We ran HSE06 on TeO3 (P6322) and found that its complexity factor of the electrons in HSE06 is 1, its electron mass in HSE06, in the lightest direction is 0.24 mₑ, its electron mass in HSE06, in the heaviest direction is 0.27 mₑ, its assured complexity factor of the electrons in HSE06 is 1 and its assured density-of-states mass of the electrons in HSE06 is 0.26 mₑ. When ordered In$_{0.75}$Ga$_{0.25}$N (I$\bar{4}$2m) is calculated with HSE06, the complexity factor of the electrons in HSE06 is 0.9, the electron mass in HSE06, in the lightest direction is 0.09 mₑ, the electron mass in HSE06, in the heaviest direction is 0.10 mₑ, the least vertical distance from the electrons' band to the next, near its edge, in HSE06 is 2.98 eV, the assured complexity factor of the electrons in HSE06 is 0.9 and the assured density-of-states mass of the electrons in HSE06 is 0.09 mₑ.